- ordered Cd0.5Zn0.5O (P3m1, No. 156), -2.4% biaxial strain in the (0001) plane: DFT-PBE strain-induced change in total energy 8.252 meV/atom, half-trace of the in-plane stress tensor (compression negative) -3.810 GPa